Computed values

Formula  System  Theory  Remark  Result
the aqueous cleavage of the Si-Cl bond of Si(SiH3)3-Cl (a cluster model of silicon after a halogen's etch) by HF2⁻  no further explicit waters, etchant at 1 mol/L, associative path  ωB97M-V/SMD//B3LYP-D4  this method missed its lab check; rough, as its top isn't a saddle; with so few waters the barrier may be far off  ΔE‡_elec(gas) contribution to ΔG‡ (25 °C) -79.4 kJ mol⁻¹; continuum solvation contribution to the Gibbs energy of activation at 25 °C 66.9 kJ mol⁻¹; zero-point vibrational energy (ZPVE) contribution to the Gibbs energy of activation at 25 °C 4.1 kJ mol⁻¹; thermal correction to ΔH‡ at 25 °C (ZPE not included) 3.4 kJ mol⁻¹; −TΔS contribution to ΔG‡ at 25 °C 29.2 kJ mol⁻¹
rupture of the silicon–oxygen bond of the low-k organosilicate model compound Si(CH$_{3}$)(OH)$_{2}$-OSiH$_{3}$ by H$_{3}$PO$_{4}$ in an aqueous medium  4 additional explicit water molecules, 1 M etchant, associative mechanism  ωB97M-V/SMD//B3LYP-D4  this method missed its lab check  ΔE‡_elec(gas) contribution to ΔG‡ (25 °C) -32.4 kJ mol⁻¹; continuum solvation contribution to the Gibbs energy of activation at 25 °C 49.7 kJ mol⁻¹; zero-point vibrational energy (ZPVE) contribution to the Gibbs energy of activation at 25 °C 3.2 kJ mol⁻¹; thermal correction to ΔH‡ at 25 °C (ZPE not included) -5.2 kJ mol⁻¹; −TΔS contribution to ΔG‡ at 25 °C 66.9 kJ mol⁻¹
HF attack on an AlF$_{2}$(H$_{2}$O)-OAl(OH)$_{2}$(H$_{2}$O) cluster representing Al$_{2}$O$_{3}$ with Al–O bond rupture in aqueous medium  3 extra explicit H2O, [etchant] = 1 M, incoming ligand coordinates to the metal first  ωB97M-V/SMD//B3LYP-D4  this method missed its lab check; the metal has fewer neighbors than in many solids, so may react far more easily than its film; the metal may hold too few waters; ωB97M-V's barriers on metals are below measured ones; forms with a further bridge, which can be much lower, were left out  ΔE‡_elec(gas) contribution to ΔG‡ (25 °C) 55.4 kJ mol⁻¹; continuum solvation contribution to the Gibbs energy of activation at 25 °C -6.9 kJ mol⁻¹; zero-point vibrational energy (ZPVE) contribution to the Gibbs energy of activation at 25 °C -5.8 kJ mol⁻¹; thermal correction to ΔH‡ at 25 °C (ZPE not included) 1.4 kJ mol⁻¹; −TΔS contribution to ΔG‡ at 25 °C -5.7 kJ mol⁻¹
aqueous-phase scission of the Si-O linkage by H$_{2}$F$_{3}$⁻ in the Si(CH$_{3}$)$_{2}$(OH)-OSi(OH)$_{3}$ cluster representing an organosilicate low-κ dielectric  3 additional explicit water molecules, 1 M etchant, associative mechanism  ωB97M-V/SMD//B3LYP-D4  this method missed its lab check  ΔE‡_elec(gas) contribution to ΔG‡ (25 °C) 81.8 kJ mol⁻¹; continuum solvation contribution to the Gibbs energy of activation at 25 °C -15.1 kJ mol⁻¹; zero-point vibrational energy (ZPVE) contribution to the Gibbs energy of activation at 25 °C 0.8 kJ mol⁻¹; thermal correction to ΔH‡ at 25 °C (ZPE not included) 1.7 kJ mol⁻¹; −TΔS contribution to ΔG‡ at 25 °C -4.0 kJ mol⁻¹
the aqueous cleavage of the Zr-O bond of Zr(OH)3-OZr(OH)3 (a cluster model of ZrO2) by OH⁻  3 further explicit waters, etchant at 1 mol/L, hydrolysis  ωB97M-V/SMD//B3LYP-D4  this method missed its lab check; the metal has fewer neighbors than in many solids, so may react far more easily than its film; the metal may hold too few waters; ωB97M-V's barriers on metals are below measured ones; forms with a further bridge, which can be much lower, were left out  ΔE‡_elec(gas) contribution to ΔG‡ (25 °C) 20.9 kJ mol⁻¹; continuum solvation contribution to the Gibbs energy of activation at 25 °C 20.1 kJ mol⁻¹; thermal correction to ΔH‡ at 25 °C (ZPE not included) -3.4 kJ mol⁻¹; −TΔS contribution to ΔG‡ at 25 °C 6.7 kJ mol⁻¹
HF-induced Si-Cl cleavage in Si(SiH$_{3}$)$_{3}$-Cl (halogen-etched Si cluster model, aqueous)  etchant 1 mol dm⁻³, 1 additional explicit solvent water, associative mechanism  ωB97M-V/SMD//B3LYP-D4  this method missed its lab check  ΔE‡_elec(gas) contribution to ΔG‡ (25 °C) 91.5 kJ mol⁻¹; continuum solvation contribution to the Gibbs energy of activation at 25 °C -102.3 kJ mol⁻¹; zero-point vibrational energy (ZPVE) contribution to the Gibbs energy of activation at 25 °C 10.6 kJ mol⁻¹; thermal correction to ΔH‡ at 25 °C (ZPE not included) 1.4 kJ mol⁻¹; −TΔS contribution to ΔG‡ at 25 °C 41.0 kJ mol⁻¹
aqueous oxidation of the Si-Sb bond of SiF3-SbH2 (a cluster model of antimony-doped silicon) by peracetic acid  stepwise oxidative pathway, 1 M etchant, 3 added explicit waters  ωB97M-V/SMD//B3LYP-D4  this method missed its lab check  ΔE‡_elec(gas) contribution to ΔG‡ (25 °C) 47.5 kJ mol⁻¹; continuum solvation contribution to the Gibbs energy of activation at 25 °C -56.5 kJ mol⁻¹; zero-point vibrational energy (ZPVE) contribution to the Gibbs energy of activation at 25 °C 2.7 kJ mol⁻¹; thermal correction to ΔH‡ at 25 °C (ZPE not included) -1.8 kJ mol⁻¹; −TΔS contribution to ΔG‡ at 25 °C 58.1 kJ mol⁻¹